LiAgPb2Cl6 (space group R3) by r²SCAN → V/N 26.5 Å^3/atom
Mg2HfTiO6 (space group R3), uniaxially strained by -0.75% along [0001] by SevenNet-0 (machine-learned potential) → V/N 11.0 Å^3/atom
Sc3As2S (space group Immm), at a pressure of 5 GPa by LDA → V/N 17.6 Å^3/atom
TaCu3Zn2 (space group P4/mmm) by HISS → V/N 13.5 Å^3/atom
Sr2MnSO6 (space group Fm-3m) by PET-OMat-S (machine-learned potential) (remark: not the ground state) → V/N 11.5 Å^3/atom
ScMnGe (space group P-62m) by PBEsol → V/N 15.7 Å^3/atom
In2Ga2NAs3 (space group Cm) by HSE06 → V/N 21.9 Å^3/atom
Zr5VAu2 (space group P-4m2) by HSE06 (remark: not the ground state) → V/N 20.1 Å^3/atom
La6P4TeSe (space group C2/m) by r²SCAN → V/N 29.0 Å^3/atom
Rh4NiRuAl6 (space group I4/mmm) by r²SCAN → V/N 13.0 Å^3/atom
AgCd2AlTe4 (space group I-42m), biaxially strained by +3% in the (001) plane by r²SCAN → V/N 33.5 Å^3/atom
GaIn4As3Sb2 (space group R3m) by PBEsol → V/N 29.5 Å^3/atom